First-principles data

- GaAuSc (P63mc), (0001) in-plane biaxial strain of -1.6%: PBE lattice constant a 4.379 angstrom, unit-cell parameter c 6.646 angstrom, mass density 9.378 g/cc, mean NN distance 2.677 angstrom, minimum first-shell distance around Ga 2.551 angstrom, distance from gallium to the furthest atom in its first coordination sphere 2.551 angstrom
- AlTi3HfN3 (P-3m1), uniaxial [0001] strain of -0.5%: LDA lattice constant a 2.999 angstrom, unit-cell parameter c 23.37 angstrom, mass density 7.137 g/cc, mean NN distance 2.178 angstrom, minimum first-shell distance around N 2.050 angstrom, distance from nitrogen to the furthest atom in its first coordination sphere 2.169 angstrom
- GaIn3Se4 (P3m1), (0001) in-plane biaxial strain of +1%: PBE+D3(BJ) lattice constant a 4.002 angstrom, unit-cell parameter c 16.50 angstrom, mass density 5.299 g/cc, mean NN distance 2.625 angstrom, minimum first-shell distance around In 2.629 angstrom, distance from indium to the furthest atom in its first coordination sphere 2.792 angstrom
- Ti2CSn MAX phase: r2SCAN lattice constant a 3.170 angstrom, unit-cell parameter c 13.71 angstrom, mass density 6.304 g/cc, mean NN distance 2.344 angstrom, minimum first-shell distance around Ti 2.142 angstrom, distance from titanium to the furthest atom in its first coordination sphere 2.142 angstrom; vs experimental value: a = 3.163, c = 13.679 Å (211 MAX phase), density = 6.36 g/cm³
- Ti3SrBa2O9 (Pm): PBE lattice constant a 4.065 angstrom, b-axis length 3.967 angstrom, unit-cell parameter c 12.21 angstrom, mass density 5.479 g/cc, mean NN distance 2.062 angstrom, conventional unit cell angle β 90.45 deg
- As2ScB3N6 (P3m1), at 8 GPa: PBE+D3(BJ) lattice constant a 2.669 angstrom, unit-cell parameter c 19.31 angstrom, mass density 4.341 g/cc, mean NN distance 1.741 angstrom, average Sc-site bond length (3 nearest neighbors) 1.979 angstrom
- SnHfTe4 (P4/mmm), at a pressure of 1 GPa: PBE lattice constant a 4.961 angstrom, unit-cell parameter c 7.638 angstrom, mass density 7.135 g/cc, mean NN distance 3.059 angstrom, average Te-site bond length (9 nearest neighbors) 3.335 angstrom
- NiCoSi4 (R-3m), uniaxial [0001] strain of +3%: PBEsol lattice constant a 3.741 angstrom, unit-cell parameter c 19.03 angstrom, mass density 4.966 g/cc, mean NN distance 2.307 angstrom, minimum first-shell distance around Ni 2.326 angstrom, distance from nickel to the furthest atom in its first coordination sphere 2.387 angstrom
- MgCdZn2O4 (P3m1), -0.75% biaxial strain in the (0001) plane: PBEsol lattice constant a 3.291 angstrom, unit-cell parameter c 10.90 angstrom, mass density 5.384 g/cc, mean NN distance 1.988 angstrom, minimum first-shell distance around Cd 2.145 angstrom, distance from cadmium to the furthest atom in its first coordination sphere 2.208 angstrom
- PtNiGeSi (Pmn21), +2.4% biaxial strain in the (001) plane: PBEsol lattice constant a 3.578 angstrom, b-axis length 5.647 angstrom, unit-cell parameter c 5.701 angstrom, mass density 10.22 g/cc, mean NN distance 2.410 angstrom, minimum first-shell distance around Ni 2.371 angstrom
- Sn2CGe (P3m1), uniaxial [0001] strain of +1%: PBE lattice constant a 3.944 angstrom, unit-cell parameter c 6.780 angstrom, mass density 5.854 g/cc, mean NN distance 2.355 angstrom, minimum first-shell distance around Ge 2.577 angstrom, distance from germanium to the furthest atom in its first coordination sphere 2.709 angstrom
- WAsI (P-6m2), at a pressure of 4 GPa: PBE+D3(BJ) lattice constant a 3.304 angstrom, unit-cell parameter c 12.54 angstrom, mass density 10.80 g/cc, mean NN distance 2.656 angstrom, minimum first-shell distance around I 2.775 angstrom, distance from iodine to the furthest atom in its first coordination sphere 2.775 angstrom